* Si vacancy with added H near the interface of SiO2 on the polar faces of 4H-SiC, distance from interface 1 3.2 Å, within 4H-SiC, (0001) Si-face in contact with SiO$_{2}$: TASK (remark: one site in one model; a metastable level in HSE06; the defect moves or rebonds away from this site; a broken-symmetry spin state; the same calculation in HSE06 missed its lab check) ε(+1/0) − E$_{VBM}$, 4H-SiC 0.39 eV